First-principles data

r²SCAN+rVV10 run on Sr2Ca2Bi2Se (space group I4/mmm, #139) finished: mean electron mass = 0.15 m_e
r²SCAN+rVV10 run on Rb4GeTcS6 (space group P1, #1) finished: mean electron mass = 9.90 m_e
r²SCAN+U run on Ba4Fe3O10 (space group Cmce, #64) finished: mean electron mass = 20.00 m_e
r²SCAN+rVV10 run on Cs2NpBr6 (space group Fm-3m, #225) finished: mean electron mass = 7.80 m_e
r²SCAN+rVV10 run on UO2Br (space group Cmcm) finished: mean electron mass = 22.00 m_e
r²SCAN+rVV10 run on Sc3AlTe6 (space group Cmc21, #36) finished: mean electron mass = 0.82 m_e
r²SCAN run on ZnAu2F8 (space group P21/c, #14) finished: mean electron mass = 1.70 m_e
r²SCAN run on orthorhombic perovskite NdRhO3 finished: mean electron mass = 2.40 m_e
r²SCAN+U+rVV10 run on Na2MnCl5 (space group Cmcm, #63) finished: mean electron mass = 12.00 m_e
r²SCAN+U+rVV10 run on Cs3RbCr2Br9 (space group P-3m1, #164) finished: mean electron mass = 1.10 m_e
r²SCAN+rVV10 run on RbCeSnSe3 (space group P21/m, #11) finished: mean electron mass = 0.43 m_e
r²SCAN+rVV10 run on K2MnS2 (space group Ibam, #72) finished: mean electron mass = 0.57 m_e